When monoclinic Y₁₇Zr₂N₂₁ (yttrium zirconium nitride) (space group C2/m, monoclinic) is calculated with DFT (r2SCAN) (remark: with most of the surface rearranged), the elongation of the equilibrium shape is 1.04, the flatness of the equilibrium shape is 1.08, the mean surface energy of the equilibrium shape is 1.07 J/m², the formation energy of a 5 nm particle is -1.665 eV per atom and the sphericity of the equilibrium shape is 0.81.
We ran DFT (r2SCAN) on the (101) surface of monoclinic TiV₂O₇ (titanium vanadium oxide) (space group C2, monoclinic) and found that its surface energy is 0.78 J/m2.
When VO2 (space group Pbca) is calculated with DFT (r2SCAN), the density is 4.46 g/cm³ and the cohesive energy is 6.06 eV/atom. Experimentally, VO2 (monoclinic, P21/c) has a cohesive energy of 5.9241 eV per atom (0 K). Experimentally, VO2 (P21/c) has a density of 4.68 g/cm³.
We ran r2SCAN+rVV10 on monoclinic Cs₂Y₁₀Ta₂O₂₁ (cesium yttrium tantalum oxide) (space group P2₁/m, monoclinic) and found that its volume is 14.6 Å³/atom.
When zinc blende indium monoarsenide is calculated with hybrid DFT (HSE06), the calculated band gap is 0.35 eV. When it is measured, the band gap is 0.36 eV (cubic, 300 K).
We ran r2SCAN+rVV10 on triclinic KSe₄S₅ (space group P1̄, triclinic) and found that its calculated least direct gap is 1.45 eV.
We ran DFT (r2SCAN) on Ta8SbSe (space group P42/mmc) and found that its shear modulus is 91 GPa and its Young's modulus is 236 GPa.
When hexagonal W₃MoSe₈ (tungsten molybdenum selenide) (space group P6̄m2, hexagonal) is calculated with HSE06+D3, the volume is 18.9 Å³/atom.
When hexagonal Nb₄In₂SnB₂ (niobium indium tin boride) (space group P6̄m2, hexagonal) is calculated with r2SCAN+rVV10, the magnetic moment is 0.00 μB/atom.
When trigonal Al₁₀MgLi₂O₁₆F₂ (space group P3̄m1, trigonal) is calculated with a learned potential, on a structure that the potential relaxed and DFT didn't, the volume by a learned potential, on a structure that it relaxed and DFT didn't is 10.54 Å³ per atom, the formation energy by a learned potential, on a structure that it relaxed and DFT didn't is -3.404 eV per atom and the energy above rivals by a learned potential, on a structure that it relaxed and DFT didn't is 52 meV per atom.
We ran DFT (r2SCAN) on trigonal Ti-Pd-Cu compound TiPd₃Cu₂ (space group P3̄m1, trigonal) and found that its shear modulus is 76 GPa and its Young's modulus is 200 GPa.
We ran r2SCAN+rVV10 on tetragonal CaCuF₄ (calcium copper fluoride) (space group I4/mcm, tetragonal) and found that its magnetic moment is 0.00 μB/atom.
When monoclinic Al₃MgGeAsTe₂ (space group P2₁, monoclinic) is calculated with a search for surface states (r2SCAN), the calculated semilocal surface band gap is 1.24 eV.
We ran hybrid DFT (HSE06) on trigonal K₄Cs₂SeS₂ (space group P3̄m1, trigonal) and found that its calculated least direct gap is 3.08 eV, its calculated band gap with spin-orbit coupling is 2.95 eV, its density is 2.66 g/cm³ and its energy above competing phases is 20 meV/atom.
When orthorhombic GaZn₂GeSiAs₅ (space group C222₁, orthorhombic) is calculated with r2SCAN+rVV10, the bulk modulus is 76 GPa.
When orthorhombic SnLa₂O₂S₃ (space group Pnma, orthorhombic) is calculated with r2SCAN+rVV10, the magnetic moment is 0.00 μB/atom.
When triclinic Sr₆NaO₆F (space group P1, triclinic) is calculated with DFT (PBEsol), the formation energy is -2.75 eV/atom.
When monoclinic Cs₃AlO₃ (cesium aluminum oxide) (space group C2/m, monoclinic) is calculated with DFT (r2SCAN), the magnetic moment is 0.00 μB/atom.
When trigonal Pt₇Ag₅B₂ (platinum silver boride) (space group P31m, trigonal) is calculated with DFT (r2SCAN), the formation energy is -0.15 eV/atom.
When tetragonal Co-Ni-Pt compound CoNiPt₂ (space group P4/mmm, tetragonal) is calculated with DFT (r2SCAN), the bulk modulus is 228 GPa.
We ran DFT (r2SCAN) on the (113) surface of Zr2Ti5Al13 (space group P4/mmm) and found that its work function is 4.19 eV.
When orthorhombic Li₂Mg₃₀Zn₈O₃₉ (lithium magnesium zinc oxide) (space group Pmm2, orthorhombic) is calculated with DFT (r2SCAN), the formation energy is -2.61 eV/atom.
We ran hybrid DFT (HSE06) on trigonal AlMg₂SiSe₄ (space group P3̄m1, trigonal) and found that its formation energy is -1.05 eV/atom.
When hexagonal GdSc₃S₆ (gadolinium scandium sulfide) (space group P6₃/m, hexagonal) is calculated with r2SCAN, with faces that a learned potential relaxed and DFT didn't, the formation energy of a 5 nm particle, from slabs that a learned potential relaxed and DFT didn't is -2.050 eV per atom.